Calculated properties

Formula  System  Functional  Remark  Result
the reaction C2H4* → 2 CH2* on Si-terminated tetragonal WSi2(112)  -  RPBE//rev-vdW-DF2  -  activation barrier from the adsorbed reactant 1.75 eV; energy of the transition state relative to the gas-phase reactant 0.96 eV
dissociation of adsorbed CH₂N into adsorbed HCN and an adsorbed H atom on Si-terminated MnP-type RhSi(011) (axes b < a < c)  -  r2SCAN+rVV10//rev-vdW-DF2  the same calculation in rev-vdW-DF2 missed its lab check  activation barrier from the adsorbed reactant 0.92 eV
reaction Ru(EtCp)(dmpd)* → Ru(CH3C(CH)CHC(CH2)CH3)(EtCp)* + H* on Ru(0001) precovered with 10.1 H per nm²  1.59 nm² cell, dmpd: 2,4-dimethylpentadienyl  RPBE//rev-vdW-DF2  the search may have missed a lower arrangement of the layer; the reactant is unbound in this method, so this means little  activation barrier from the adsorbed reactant 1.68 eV
the reaction Mo((CH3)3CNH)((CH3)3CN)(NH2)* → Mo((CH3)3CN)(NH2)* + (CH3)3CNH* on Mo/N-terminated β-Mo2N(001)  -  r2SCAN+rVV10//rev-vdW-DF2  the same calculation in rev-vdW-DF2 missed its lab check; the program warned about an electronic state  activation barrier from the adsorbed reactant 0.69 eV